Calculated properties

With r²SCAN, we obtain for trigonal Cs₂PtC₂ (space group P3̄m1, No. 164) a formation energy per atom of -0.2 eV/atom.

Calculations on rhombohedral NiSnAs₂ (112̄0) (space group R3m, No. 160) (8.0 Å slab) with LDA (remark: doubtful: it includes the strain energy of another functional's geometry) yield a specific surface energy of 0.4 J/m².

Calculations on the (100) surface of Ru5Rh2 (space group C2/m) (4.4 Å film) with r2SCAN+SOC yield an E_vac − E_F of 4.7 eV.

With GGA-PBE, we obtain for tetragonal ZnIn₂ (101) (space group I4/mcm, No. 140) (6.6 Å slab) an E_vac − E_F of 4.1 eV.